Calculated properties

With r²SCAN+rVV10, we obtain for KBaSb (space group F-43m, cubic) a formation enthalpy of -1.0 eV per atom. With r²SCAN+U, we obtain for a (10-10)-oriented CuRhO2 surface (space group P6_3/mmc, hexagonal) an ionization energy of 5.2 eV.